Simulation summary

compound; symmetry; system; method; cell volume per atom [Å³ per atom]
trigonal GaBaCsCl6; P312; -; r2SCAN; 37.1
In3Ga2As5; R3m; +1.5% biaxial strain in the (0001) plane; PBEsol; 26.5